First-principles data

We ran r²SCAN+rVV10 on the reaction O-Sn(NMe2)3* + H2O → O-Sn(NMe2)2(OH)* + HNMe2 (co-reactant's ligand exchange; following O-H* + Sn(NMe2)4 → O-Sn(NMe2)3* + HNMe2; the grafted Sn is bonded to one O and one OH of the surface) on OH-covered wurtzite ZnO(0001) with 5.6 bridging OH groups per nm² (surface supercell of 1.08 nm²) (remark: the polar slab has an unscreened field) and found that its length of the new Sn-O bond in the product is 2.01 Å and its length of the new H-O bond in the product is 0.96 Å.